First-principles data

[GGA-PBE] PdPtAsI, sheet, +1% biaxial strain in its plane: D(E) averaged from about 0.2 eV below to about 0.2 eV above EF = 0.378 states/eV per atom
[GGA-PBEsol] HfRuN2 in P-6m2: mass density = 11.99 g/cc, avg. NN distance rNN = 2.197 Å, lattice constant a = 3.092 Å, unit-cell edge length c = 5.148 Å, avg. NN distance at the Ru site (6 neighbors) = 2.193 Å
[GGA-PBE] Ba2TiTaO6 in No. 123, -1.2% isotropic strain within the (100) plane: D(E) averaged from about 0.2 eV below to about 0.2 eV above EF = 0.205 states/eV per atom
[GGA-PBEsol] elemental cadmium in No. 166: stiffness matrix element C44 = 17.95 GPa
[PBE+D3(BJ)] zirconium(IV) selenide in No. 205: mass density = 5.804 g/cc, avg. NN distance rNN = 2.697 Å, lattice constant a = 6.582 Å, shortest interatomic distance involving Zr = 2.697 Å [lab value: ZrSe2 (hexagonal, P-3m1): density = 5.48 g/cm³]
[revPBE] NiCu2 in No. 139: formation enthalpy = 0.03 eV/atom
[GGA-PBEsol] Cs2HfCl3I3 in No. 160: average volume per atom = 38.3 Å³ per atom
[PBEsol+U] HfZrGe2O8 in No. 6: electron effective mass = 0.36 m_0
[r²SCAN] In6AlAs7 in Cm, +1.6% uniaxial strain along [100], other dimensions held: avg. NN distance rNN = 2.602 Å, minimum first-shell coordination distance d_min of In = 2.642 Å, distance from In to its farthest first-shell neighbor = 2.675 Å
[DFT-LDA] Al4TeSe2S in No. 156, +0.8% [1-100] uniaxial strain: electron effective mass = 0.45 m_0
[rigid-ion Morse (force field)] Mg2SnGeO6 in No. 8, -1.6% isotropic strain within the (100) plane: average volume per atom = 11.7 Å³ per atom
[GGA-PBEsol] lutetium orthoaluminate in No. 160: theoretical smallest direct gap = 3.705 eV